Computed values

cubic intermetallic Al₂Lu (Fd-3m), randomly distributed substitutional Lu on Al sites, c = 5.9/100 per lattice site, or 9% relative to Al sites only; DFT (PBEsol); density of states at the Fermi level: 0.57 states/(eV atom)
alpha-quartz SiO₂ (P3₂21), nearest-neighbor N(O)–Ga(Si) pair, charge 0, spin 1, about C1 symmetry, nucleus: O with 1 Si at 1.59 Å and 1 Ga at 1.77 Å, 2.8 Å from the atom with the most spin; HSE06 hybrid DFT; net p spin on the atom (in its PAW sphere): 0.039 electrons
Al(N(CH₃)₂)3/Al₃Sc(111) (Al/Sc-terminated); detailed balance with unit sticking on r2SCAN+rVV10//rev-vdW-DF2 (remark: the same calculation in rev-vdW-DF2 missed its lab check on binding energies); log10 of the desorption rate constant in s⁻¹ (200 °C): -3.4; log10 of the desorption rate constant in s⁻¹ (300 °C): 0.4; log10 of the desorption rate constant in s⁻¹ (400 °C): 3.0
H interstitial in amorphous InGaZnO₄ (cooling rate 270 K/ps), sample mean; HSE06 + transition-state theory with r2SCAN prefactors (remark: a learned potential made the glass; the activation energy is too high, to judge by measurements); log10 of the defect's diffusivity in cm²/s (charge +1, at 100 °C): -19.1; log10 of the defect's diffusivity in cm²/s (charge +1, at 200 °C): -15.3; log10 of the defect's diffusivity in cm²/s (charge +1, at 300 °C): -12.9; log10 of the defect's diffusivity in cm²/s (charge +1, at 400 °C): -11.2
the gas-phase dissociative ionization e⁻ + GeH3(NHMe) → GeH2(NHMe) + H⁺ + 2 e⁻; ωB97M-V//ωB97X-D3(BJ) (remark: not checked against measurements); thermochemical threshold energy at 0 K: 16.82 eV
reactant complex of the gas-phase ligand exchange Mo(CH2CHCH2)Cp(CO)2 + Al(CH3)3 → Mo(CH2CHCH2)(CH3)(CO)2 + Al(CH3)2Cp, spin multiplicity 1; r2SCAN-D4//ωB97X-D3(BJ) (remark: not checked against measurements); enthalpy at 298 K relative to the separated reactants: -54.4 kJ/mol
second intermediate in the aqueous cleavage of the Ge-Ge bond of Ge(GeH3)(OH)2-GeH3 (a cluster model of germanium) by water (helped by ethylenediamine), 3 further explicit waters, etchant at 1 mol/L, associative path; at this point: with the bond broken and a new group on the center; B3LYP-D4/C-PCM; Ge-Ge distance (bond to the leaving group): 4.265 Å
amorphous In-Ga-Zn oxide (In:Ga:Zn = 1:1:4), O atom (bonded to 1 In, 2 Ga and 1 Zn; 2.76 Å from the defect) at an O vacancy (charge 0; the missing O was bonded to 1 Ga and 3 Zn; nearest metals Zn at 1.5 Å, Ga at 1.6 Å, Zn at 2.2 Å, Zn at 2.6 Å and Zn at 2.8 Å); r2SCAN meta-GGA (remark: not checked against measurements; a learned potential made the glass; includes a lasting rearrangement of the glass; with the core hole its sign may differ); initial-state O 1s binding-energy shift (relative to its element's mean in the defect-free film): 0.38 eV; initial-state O 1s binding-energy shift (relative to the same atom without the defect): 0.11 eV